Computed values

beta-Ge3N4(0001) surface, 7.8 Å thin film / PBEsol+D3(BJ) / calculated minimum direct energy gap 0.623 eV
Hf2SSeTe2 (Cm), sulfur-site chlorine (site 2 of 2), 1 in every 4 substituted / LDA / N(E) within ~0.4 eV of EF 0.250 states/eV per atom
Al2Se2ClBr (Pmm2), neutral Li interstitial, under -1.2% of biaxial strain in the (001) plane (on the ordered crystal's own axes), 24-atom cell, from the pure elements / r²SCAN+D3(BJ) (remark: doubtful: it includes the strain energy of another functional's geometry) / formation energy E_f -0.32 eV
α-TiCl3 (R-3), sheet, 1 layer / LDA / electron work function 5.31 eV
RuCoNi (P21/m) / r²SCAN+rVV10 / N(E) within ~0.2 eV of EF 1.038 states/eV per atom / spin polarization P close to the Fermi level -12.12 % / maximum local spin moment 1.796 Bohr magnetons
portlandite (CaH2O2), atomically thin sheet, 3L / PBE+D3(BJ) / out-of-plane distance between the outermost atoms 13.78 Å / average interlayer spacing 4.770 Å
GeBiSbTe4 (Pm) / RPBE / calculated minimum direct energy gap 0.318 eV; vs measured: GeBiSbTe4 (trigonal, R-3m): band gap 0.2 eV
FeCo2Pd3 (Cm) / EAM (force field) / polycrystalline shear modulus in the Voigt-Reuss-Hill approximation 47.15 GPa / modulus of elasticity (Hill average) 129.8 GPa / largest normal-mode wavenumber at the simulation cell's Brillouin-zone center 249.9 cm-1 / energy of mixing ΔE_mix (reference states: FeCo5 and FePd5, both in space group Cm) 32.25 meV atom⁻¹ / ν_VRH 0.376 / aggregate compressional wave velocity VP 4.794 km s⁻¹
rocksalt NbC(001) surface (Fm-3m), 17.7 Å thin film / PET-MAD-S 1.6 (machine-learned potential) / surface energy σ 1.41 J m-2; vs measured: NbC (Fm-3m): mean surface energy 2.35 J/m²
MgZnO2 (Pmmn) / MACE-MPA-0 (machine-learned potential) / atomic volume 9.9 Å³ per atom
rutile GeO2(001) surface (P42/mnm), 7.2 Å thin film / PBEsol / conduction band minimum below the vacuum level 6.47 eV
GeSi5N8 (I-4), nitrogen-site carbon (next to 1 Ge and 2 Si), 1 in every 16 substituted / PBE0@PBE (remark: doubtful) / calculated widest gap in the density of states around EF 2.980 eV